Computed values

Compound & System & Theory & Result \\
\hline
first transition state in the aqueous cleavage of the Ge-Ge bond of Ge(GeH3)(OH)2-GeH3 (a cluster model of germanium) by F⁻ & 1 further explicit water, etchant at 1 mol/L, associative path; at this point: Ge-F forms & ωB97M-V/SMD//B3LYP-D4 & Ge-Ge WBO (bond to leaving group) 0.94; charge of the central Ge in Knizia's intrinsic atomic orbital scheme 0.93 e; net atomic charge of the leaving Ge from IAO population analysis 0.27 e; Wiberg index of the developing Ge···F bond 0.14 \\
second transition state in the aqueous cleavage of the Ge-Ge bond of Ge(GeH3)(OH)2-GeH3 (a cluster model of germanium) by F⁻ & no further explicit waters, etchant at 1 mol/L, associative path; at this point: Ge-Ge breaks & ωB97M-V/SMD//B3LYP-D4 & Ge-Ge WBO (bond to leaving group) 0.12; charge of the central Ge in Knizia's intrinsic atomic orbital scheme 1.36 e; net atomic charge of the leaving Ge from IAO population analysis -0.40 e \\